Calculated properties

AuAgIn2 (P3m1, #156), at 1 GPa; GGA-PBEsol; density of states within about 0.2 eV of the Fermi level 0.337 states/eV per atom
SrAu2P2 (I4/mmm, #139); PET-OMat-S (machine-learned potential) (remark: without LO-TO splitting); top optical phonon 293 cm-1
La2FeSn (Pnma, #62); MACE-MPA-0 (machine-learned potential) (remark: doubtful: it relaxed to a cell whose proportions differ from the given one's by over 8%); volume 28 Å³/atom
Fe6Co5Ni (Immm, #71); GGA-PBEsol; net moment 2.1 μB/atom
MoNb6Au (Amm2); PET-MAD-S 1.6 (machine-learned potential); volume 18 Å³/atom
L12 TiRh3, +1.2% biaxial strain in the (110) plane; r²SCAN; mean Fermi velocity 4.128 10⁵ m/s; energy relative to the unstrained cell 5.806 meV/atom; mean in-plane stress, positive in tension 5.873 GPa
ordered Bi2Te2Se0.5S0.5 (P2/m, #10), -0.75% uniaxial strain along [010]; r2SCAN+D3(BJ); volume 32 Å³/atom
Ag3Rh3Ni6Al4 (Cm); vdW-DF2 (remark: doubtful: it includes the strain energy of another functional's geometry); energy of formation -0.2 eV/atom